DFT results

Q: What does PBEsol+D3(BJ) give for LuI3 (P63/m) (remark: doubtful: the differences between the cells may be largely numerical noise or rounding)?
A: The me* is 0.70 m_0.

Q: What does r2SCAN+D3(BJ) give for SnTeS4 (P-1) (+0.5% biaxial strain in the (100) plane)?
A: The me* is 0.58 m_0.

Q: What does GGA-PBEsol give for a 2D sheet of Ge2Bi2S5 (on the lattice of Ge2Bi2Se5) (remark: doubtful: the gap is so narrow that the bands may be inverted)?
A: The me* is 0.15 m_0.

Task: estimate the MS0 result for Cd3ZnS2Te2 (R3m, no. 160).
Answer: me* 0.11 m_0

Q: What does r2SCAN+rVV10 give for Sr2MnBr6 (R-3, no. 148) (remark: doubtful)?
A: The me* is 6.63 m_0.

Q: What does r²SCAN give for LaSH (P-6m2, no. 187)?
A: The me* is 0.41 m_0.

Q: What does LAK give for ordered Ga0.75Al0.25Sb (Cm, no. 8)?
A: The me* is 0.03 m_0.

Task: estimate the mTASK result for Cd5OTe4 (I-4m2).
Answer: me* 0.12 m_0

Task: estimate the GGA-PBEsol result for LaOH (F-43m).
Answer: me* 0.88 m_0

Q: What does r²SCAN give for Hf2GeSiO8 (P2/m) (on the lattice of Hf2SnSiO8)?
A: The me* is 0.42 m_0.

Task: estimate the optB88-vdW result for CsGeO6Cl (P312, no. 149) (+1.6% uniaxial strain along [11-20]).
Answer: me* 0.65 m_0

Q: What does rVV10 give for C6H16O4P2 (P-1, no. 2) (at 8 GPa)?
A: The me* is 1.02 m_0.

Q: What does TM give for C10H22Cl4Se2Sn (C2/c, no. 15) (at 1 GPa) (remark: doubtful)?
A: The me* is 4.26 m_0.

Task: estimate the GGA-PBEsol result for SrCuSF (P4/nmm, no. 129) (-1.2% uniaxial strain along [001]).
Answer: me* 0.32 m_0

Q: What does r²SCAN give for Lu8O8H7F (R3m)?
A: The me* is 0.86 m_0.

Q: What does GGA-PBEsol give for YGeNO2 (Imma, no. 74)?
A: The me* is 0.74 m_0.

Task: estimate the HSEsol result for a 2D sheet of indium triiodide.
Answer: me* 1.31 m_0

Q: What does GGA-PBEsol give for Mg3Zn4STe6 (R3m, no. 160)?
A: The me* is 0.12 m_0.

Q: What does GGA-PBEsol give for Cu2CaSiSSe3 (Cm, no. 8)?
A: The me* is 0.18 m_0.

Q: What does r²SCAN give for CuCNS (P63mc, no. 186) (+2.25% shear strain between [0001] and [11-20])?
A: The me* is 0.76 m_0.

Task: estimate the r²SCAN result for CdMnTe2 (Cm) (-1% biaxial strain in the (001) plane) (remark: doubtful).
Answer: me* 0.90 m_0

Task: estimate the r2SCAN+D3(BJ) result for C10H10Cl2CdN6O2 (P-1, no. 2) (-1.2% biaxial strain in the (001) plane) (remark: doubtful).
Answer: me* 4.78 m_0

Q: What does GGA-PBEsol give for α-cristobalite germanium(IV) oxide (+1.6% biaxial strain in the (100) plane)?
A: The me* is 0.46 m_0.

Q: What does GLLB-SC give for BaYSe2H (P4/mmm) (remark: doubtful)?
A: The me* is 0.49 m_0.